crystal, case, theory, ionization potential (IP) [eV]
chalcopyrite ZnGeP2, "(110) surface, 7.8 Å thick", PBE+D3, 5.30